near-interface O vacancy in Al₂O₃/Al₀.₂₅Ga₀.₇₅N(0001), 3.1 Å from the Ga-face Al₀.₂₅Ga₀.₇₅N (0001) interface (interface 1) into the amorphous Al₂O₃, bonded to 3 Al
functional: TASK
remark: one site in one model; a metastable level in HSE06; not converged with the cell's size; a lower structure may be missing; the same calculation in HSE06 missed its lab check
energy of the +2/+1 transition level relative to the valence-band edge of Al₀.₂₅Ga₀.₇₅N: 3.34 eV

an Al vacancy near the interface of Si3N4 on the polar faces of Al0.25Ga0.75N, 1.4 Å into the Al0.25Ga0.75N from interface 2, the N face, (000-1), of Al0.25Ga0.75N against Si3N4, at a site bonded to 4 N
functional: HISS
remark: one site in one model; a metastable level in HSE06; includes a wider rearrangement of the stack; not converged with the cell's size; the same calculation in HSE06 missed its lab check
energy of the +1/-2 transition level relative to the valence-band edge of Al₀.₂₅Ga₀.₇₅N: 2.50 eV

interstitial H near the interface of SiO2 on the polar faces of Al0.25Ga0.75N, 3.6 Å into the amorphous SiO2 from interface 2, the N face, (000-1), of Al0.25Ga0.75N against SiO2, bonded to 1 O at charge +1, bonded to 1 Ga at charge -1
functional: TASK
remark: one site in one model; includes a wider rearrangement of the stack; the same calculation in HSE06 missed its lab check
energy of the +1/-1 transition level relative to the valence-band edge of Al₀.₂₅Ga₀.₇₅N: 2.76 eV